DFT-r2SCAN run on YGa2 in P42/mmc finished: bulk modulus = 84 GPa
DFT-r2SCAN run on cubic RuNiHf₂ in Fm-3m finished: bulk modulus = 178 GPa
DFT-r2SCAN run on Sc2Mg2Pt in I4/mmm finished: bulk modulus = 65 GPa
DFT-r2SCAN run on tetragonal InHfIr₂ in I4/mmm finished: bulk modulus = 220 GPa
DFT-r2SCAN run on Sc5Ti3Mo2B14C3 in P3m1 finished: bulk modulus = 233 GPa
r2SCAN+rVV10 run on rhombohedral Y₃N₂ in R-3m finished: bulk modulus = 103 GPa
DFT-r2SCAN run on Ti3Si2 in P4/mbm finished: bulk modulus = 153 GPa
DFT-r2SCAN run on tetragonal Fe₂LaRaO₅ in P4/mmm finished: bulk modulus = 142 GPa
r2SCAN+rVV10 run on trigonal AlInTeO₆ in P321 finished: bulk modulus = 193 GPa
DFT-PBEsol run on monoclinic Ta₂BiY₃O₁₂ in P2/c finished: bulk modulus = 149 GPa
DFT-r2SCAN run on tetragonal trinickel phosphide finished: bulk modulus = 221 GPa; vs experiment: bulk modulus 195 GPa (schreibersite, 298 K, isothermal, third-order Birch-Murnaghan fit, powder and single-crystal data, synchrotron XRD compression)
DFT-r2SCAN run on orthorhombic NbScBC in Cmcm finished: bulk modulus = 203 GPa
DFT-r2SCAN run on hexagonal LuBO₃ (lutetium orthoborate) in P6₃/m finished: bulk modulus = 174 GPa
DFT-r2SCAN run on Ti2Ni8IrPtAl4 in Pmmm finished: bulk modulus = 202 GPa
DFT-r2SCAN run on hexagonal Al₃Ir in P6₃/mmc finished: bulk modulus = 165 GPa
DFT-r2SCAN run on hexagonal Zr₅Si₃O in P6₃/mcm finished: bulk modulus = 158 GPa